MACE-MPA-0 (machine-learned potential) run on (110) N2 Se2 Sr5 surface in C2/m, 9.2 Å slab finished: surface energy σ = 0.5 J m⁻²